Calculated properties

Q: What does PBEsol ΔSCF on r2SCAN geometries give for an arsenic antisite on the gallium site neighboring a magnesium substitutional on gallium (As(Ga)–Mg(Ga)) in zinc-blende gallium(III) arsenide (charge -1, atom: As with 4 As at 2.50 to 2.62 Å, part of the defect) (remark: such values missed their lab check; one k-point can split like atoms by about 0.3 eV; less sure, as charge may have moved towards the hole)?
A: The As 3d core-level shift relative to the perfect crystal is 0.45 eV.